Simulation summary

HSE06+D3(BJ) predicts that a neutral Se-site vacancy (VSe) (site 3 of 3) in monoclinic Zr2Hf2S5Se3 (space group Pm, #6) (24-atom cell, from the pure elements) (remark: doubtful: it includes the strain energy of another functional's geometry) has a formation enthalpy of 4.15 eV.
DFT (LDA) gives an orthorhombic LaSe2(100) slab (space group Immm, #71) (6.4 Å film) a workfunction of 4.42 eV.
DFT-PBEsol predicts that a tetragonal PdLa2O2(101) slab (space group I4/mmm, #139) (11.3 Å film) has a workfunction of 2.11 eV.
WC gives an isolated sheet of ordered Sb2Se1.5Te1.5 (remark: doubtful) an electron affinity χ of 4.65 eV.
DFT-r2SCAN gives an orthorhombic ZnBaOS(100) slab (space group Pca21, #29) (6.2 Å film) an electron affinity χ of 1.61 eV.
DFT-HSE06 gives Ge substituting for As in BaMgAsF (space group P4/nmm) (1 in 8) a calculated largest spacing between adjacent energy levels near the Fermi level of 1.271 eV and a calculated HOMO-LUMO energy gap ΔEHL of 0.000 eV.
DFT-PBEsol predicts that a Te atom occupying a S lattice site (TeS) (site 1 of 2) in rhombohedral Sc8P3S4O (space group R-3m, #166) (1 in 8) has a substitutional energy of 1.59 eV.
r2SCAN+rVV10 predicts that cubic Al8Ag7Ni (space group Pm-3m, #221) has an average volume per atom of 15.5 Å^3/atom.
DFT-PBEsol gives the (11-20) surface of PtPd3 (space group P-6m2) (8.2 Å film) a workfunction of 5.07 eV.
optB86b-vdW gives a neutral Hg-site vacancy (VHg) in orthorhombic ZnHgCd2Se4 (space group Amm2, #38) (32-atom cell) a maximum site-projected spin moment of 0.000 Bohr magnetons.
DFT-HSE06 gives the (10-10) surface of CaSn2Te3 (space group P-3m1) (3.9 Å film) a calculated smallest direct gap of 0.935 eV.
HSE12s predicts that a neutral Hf-site vacancy (VHf) (site 3 of 3) in monoclinic TiNb3Hf3C7 (space group Cm, #8) (42-atom cell) has a DOS near EF (about ±0.4 eV) of 0.198 states/eV per atom.
LMBJ predicts that BaCaAl4O8 (space group Pm) has an orientationally averaged effective hole mass (harmonic average) of 2.768 mₑ.
DFT-PBEsol predicts that rhombohedral AlAg6 (space group R-3, #148) has a ΔHf of -0.06 eV/atom.
DFT-PBEsol predicts that TiNi3Al4 (space group I4/mmm) has a net magnetic moment μ of 0.13 Bohr magnetons per atom.
AM05 predicts that trigonal SnPb5Te6 (space group P-3m1, #164) has a calculated largest spacing between adjacent energy levels near the Fermi level of 0.634 eV and a calculated HOMO-LUMO energy gap ΔEHL of 0.634 eV.